Calculated properties

compound	symmetry	case	theory	work function [eV]
Er6Cu2Al	Immm	(112) surface	DFT (r2SCAN)	3.21